Calculated properties

When orthorhombic CoNi2B3 (Cmcm) is calculated with DFT-r2SCAN, the crystallographic density D_x is 7.38 g/cc, the decomposition energy (negative if stable) is 10 meV per atom, the E_coh is 5.66 eV per atom and the D(E_F) is 0.32 per eV per atom.
We ran r2SCAN+rVV10 on HgF2·H2O (P21/m) and found that its crystallographic density D_x is 6.83 g/cc, its decomposition energy (negative if stable) is 28 meV per atom and its E_coh is 3.02 eV per atom.
We ran DFT-r2SCAN on triclinic ordered W0.5Mo0.5O3 (P-1) and found that its crystallographic density D_x is 5.87 g/cc, its decomposition energy (negative if stable) is 8 meV per atom and its E_coh is 6.01 eV per atom.
When tetragonal W2AlGeSi2 (P4mm) is calculated with DFT-r2SCAN, the crystallographic density D_x is 10.21 g/cc, the decomposition energy (negative if stable) is 26 meV per atom, the E_coh is 5.64 eV per atom and the D(E_F) is 0.33 per eV per atom.
We ran r2SCAN+U on triclinic YBi11W4Te4O42 (P1) and found that its crystallographic density D_x is 8.68 g/cc and its decomposition energy (negative if stable) is 12 meV per atom.
We ran r2SCAN+rVV10 on cubic Th2Mg2C3 (I213) and found that its crystallographic density D_x is 7.32 g/cc, its decomposition energy (negative if stable) is 311 meV per atom and its E_coh is 5.63 eV per atom.
When triclinic Cs3CuTi2O6 (P1) is calculated with DFT-r2SCAN, the crystallographic density D_x is 3.87 g/cc, the decomposition energy (negative if stable) is 57 meV per atom and the E_coh is 5.10 eV per atom.
We ran DFT-r2SCAN on CsY18Au38 (P4/mmm) and found that its crystallographic density D_x is 12.39 g/cc, its decomposition energy (negative if stable) is 31 meV per atom, its E_coh is 4.45 eV per atom and its D(E_F) is 0.40 per eV per atom.
We ran DFT-r2SCAN on trigonal HfFe3Al2 (P-3m1) and found that its crystallographic density D_x is 8.01 g/cc, its decomposition energy (negative if stable) is 164 meV per atom, its E_coh is 4.75 eV per atom and its D(E_F) is 0.59 per eV per atom.
We ran DFT-r2SCAN on monoclinic SrCa2Al2N4 (C2) and found that its crystallographic density D_x is 3.69 g/cc, its decomposition energy (negative if stable) is 17 meV per atom and its E_coh is 4.87 eV per atom.
We ran r2SCAN+rVV10 on NaLi2Ti8Ga7Al2 (P4/nmm) and found that its crystallographic density D_x is 4.71 g/cc, its decomposition energy (negative if stable) is 24 meV per atom, its E_coh is 4.06 eV per atom and its D(E_F) is 0.54 per eV per atom.
When tetragonal LaUO4 (I41/amd) is calculated with DFT-r2SCAN, the crystallographic density D_x is 8.83 g/cc, the decomposition energy (negative if stable) is 70 meV per atom and the E_coh is 7.14 eV per atom.
When monoclinic Sc11Te16 (P2/m) is calculated with r2SCAN+rVV10, the crystallographic density D_x is 5.35 g/cc, the decomposition energy (negative if stable) is 2 meV per atom, the E_coh is 4.64 eV per atom and the D(E_F) is 0.19 per eV per atom.
When Cs2HfI6 (Fm-3m) is calculated with r2SCAN+rVV10, the crystallographic density D_x is 5.16 g/cc, the decomposition energy (negative if stable) is -69 meV per atom and the E_coh is 3.34 eV per atom.
We ran DFT-r2SCAN on AgNb3S6 (P63/mcm) and found that its crystallographic density D_x is 4.84 g/cc, its decomposition energy (negative if stable) is -3 meV per atom, its E_coh is 5.11 eV per atom and its D(E_F) is 0.59 per eV per atom.
When trigonal CaGe2 (calcium digermanide) (P-3m1) is calculated with DFT-r2SCAN, the crystallographic density D_x is 4.46 g/cc, the decomposition energy (negative if stable) is 25 meV per atom, the E_coh is 3.82 eV per atom and the D(E_F) is 0.11 per eV per atom.
We ran DFT-r2SCAN on monoclinic Ca2LaMoO5N (P21) and found that its crystallographic density D_x is 5.03 g/cc, its decomposition energy (negative if stable) is 52 meV per atom and its E_coh is 6.00 eV per atom.
We ran r2SCAN+rVV10 on orthorhombic K2ZnO2 (Ibam) and found that its crystallographic density D_x is 3.56 g/cc, its decomposition energy (negative if stable) is -19 meV per atom and its E_coh is 3.37 eV per atom. Experimentally, it has a density of 3.36 g/cm³ (single crystal, directly measured, not X-ray).
When tetragonal Cs2Al4SiP6 (P-4m2) is calculated with DFT-r2SCAN, the crystallographic density D_x is 3.11 g/cc, the decomposition energy (negative if stable) is 172 meV per atom and the E_coh is 3.66 eV per atom.
We ran DFT-r2SCAN on trigonal Zr8O2N7 (P3m1) and found that its crystallographic density D_x is 6.86 g/cc, its E_coh is 7.18 eV per atom and its D(E_F) is 0.298 per eV per atom.
We ran rev-vdW-DF2 on Bi2Se3 (C2/c) and found that its crystallographic density D_x is 7.18 g/cc and its decomposition energy (negative if stable) is 64 meV per atom. Experiment gives Bi2Se3 (R-3m) a density of 7.27 g/cm³ (solid at its melting point).
We ran DFT-r2SCAN on orthorhombic Hf3SnO7 (Pca21) and found that its crystallographic density D_x is 9.39 g/cc, its decomposition energy (negative if stable) is 36 meV per atom and its E_coh is 7.17 eV per atom.
When tetragonal Zr5In7Ga5Sn3 (I4/m) is calculated with DFT-r2SCAN, the crystallographic density D_x is 7.83 g/cc, the decomposition energy (negative if stable) is 97 meV per atom, the E_coh is 3.78 eV per atom and the D(E_F) is 0.39 per eV per atom.
When La2Pt5B2 (P4/mmm) is calculated with DFT (LDA), the crystallographic density D_x is 14.04 g/cc, the decomposition energy (negative if stable) is 267 meV per atom and the D(E_F) is 0.40 per eV per atom.